Computed values

a-Ga-Zn-O (cation ratio Ga:Zn = 1:2), O atom (neighbours Ga at 1.87 Å (which has 4 O), Zn at 1.93 Å (4 O), Zn at 2.00 Å (5 O), Zn at 2.01 Å (4 O)), defect-free, melt-quenched sample 2, broadened by 1 eV, energy scale aligned to the experimental peak of ZnO / LAK with a full core hole on r²SCAN geometries (remark: not checked against measurements; a learned potential made the glass) / peak cross-section of the O K-edge absorption (1st of 2 peaks) 1.07 Mb / peak cross-section of the O K-edge absorption (2nd of 2 peaks) 1.06 Mb
amorphous InGaZnO_x (In/Ga/Zn molar ratio 2/3/1), O atom (neighbours Ga at 1.78 Å (which has 4 O), In at 2.05 Å (5 O), In at 2.18 Å (6 O)), defect-free, melt-quenched sample 5, broadened by 1 eV, energy scale aligned to the experimental peak of ZnO / r²SCAN with a full core hole (remark: not checked against measurements; a learned potential made the glass) / peak cross-section of the O K-edge absorption (1st of 3 peaks) 1.05 Mb / peak cross-section of the O K-edge absorption (2nd of 3 peaks) 0.73 Mb / peak cross-section of the O K-edge absorption (3rd of 3 peaks) 0.62 Mb
amorphous InGaZnO_x (In/Ga/Zn molar ratio 1/4/1), O atom (neighbours Ga at 1.80 Å (which has 4 O), Ga at 2.04 Å (5 O), In at 2.14 Å (6 O)), defect-free, melt-quenched sample 1, broadened by 1 eV, energy scale aligned to the experimental peak of ZnO / r²SCAN with a full core hole (remark: not checked against measurements; a learned potential made the glass) / peak cross-section of the O K-edge absorption (1st of 5 peaks) 1.09 Mb / peak cross-section of the O K-edge absorption (2nd of 5 peaks) 0.74 Mb / peak cross-section of the O K-edge absorption (3rd of 5 peaks) 0.64 Mb / peak cross-section of the O K-edge absorption (4th of 5 peaks) 0.50 Mb / peak cross-section of the O K-edge absorption (5th of 5 peaks) 0.41 Mb
a-In-Zn-O (cation ratio In:Zn = 1:5), O atom (of a hydroxyl; neighbours Zn at 2.03 Å (which has 4 O), In at 2.24 Å (6 O), In at 2.26 Å (5 O); H at 1.011 Å; 1.01 Å from the defect) at interstitial H (charge +1; as a hydroxyl; nearest metals Zn at 2.3 Å, Zn at 2.4 Å, In at 2.5 Å, In at 2.7 Å and Zn at 2.9 Å), smeared by 1 eV, energy axis anchored to the peak position measured for ZnO / r²SCAN with half a core hole (remark: not checked against measurements; a learned potential made the glass) / peak cross-section of the O K-edge absorption (1st of 2 peaks) 0.63 Mb / peak cross-section of the O K-edge absorption (2nd of 2 peaks) 1.57 Mb
a-In-Ga-O (cation ratio In:Ga = 3:1), O atom (of a hydroxyl; neighbours In at 2.25 Å (which has 6 O), In at 2.25 Å (6 O), In at 2.63 Å (6 O); H at 0.972 Å; 0.97 Å from the defect) at interstitial H (charge +1; as a hydroxyl; nearest metals Ga at 2.5 Å, In at 2.5 Å, In at 2.6 Å, In at 2.6 Å and In at 3.1 Å), smeared by 1 eV, energy axis anchored to the peak position measured for ZnO / r²SCAN with half a core hole (remark: not checked against measurements; a learned potential made the glass) / peak cross-section of the O K-edge absorption (the only peak) 1.31 Mb
a-In-Zn-O (cation ratio In:Zn = 5:1), O atom (neighbours In at 2.10 Å (which has 5 O), In at 2.12 Å (5 O), In at 2.18 Å (6 O), In at 2.54 Å (6 O)), defect-free, melt-quenched sample 4, broadened by 1 eV, energy scale aligned to the experimental peak of ZnO / LAK with a full core hole on r²SCAN geometries (remark: not checked against measurements; a learned potential made the glass) / peak cross-section of the O K-edge absorption (1st of 3 peaks) 1.10 Mb / peak cross-section of the O K-edge absorption (2nd of 3 peaks) 0.65 Mb / peak cross-section of the O K-edge absorption (3rd of 3 peaks) 0.66 Mb
amorphous InGaZnO4 of low density (5.53 g/cm³), O atom (neighbours Ga at 1.90 Å (which has 4 O), Ga at 1.97 Å (4 O), Zn at 2.09 Å (4 O), In at 2.36 Å (5 O)), defect-free, quenched sample 8, 1 eV broadening, energy scale calibrated to ZnO's measured peak / r²SCAN with half a core hole (remark: not checked against measurements; a learned potential made the glass) / peak cross-section of the O K-edge absorption (1st of 2 peaks) 1.51 Mb / peak cross-section of the O K-edge absorption (2nd of 2 peaks) 0.65 Mb
amorphous In-Ga oxide (In:Ga = 1:2), O atom (neighbours Ga at 1.85 Å (which has 5 O), Ga at 1.94 Å (5 O), In at 2.14 Å (6 O)), defect-free, quenched sample 3, 1 eV broadening, energy scale calibrated to ZnO's measured peak / r²SCAN with half a core hole (remark: not checked against measurements; a learned potential made the glass) / peak cross-section of the O K-edge absorption (1st of 3 peaks) 1.19 Mb / peak cross-section of the O K-edge absorption (2nd of 3 peaks) 0.88 Mb / peak cross-section of the O K-edge absorption (3rd of 3 peaks) 0.67 Mb